Computed values

HgZrS2 (R-3m), neutral vacant Hg site, 28-atom cell, from the pure elements | PBEsol | formation energy 0.00 eV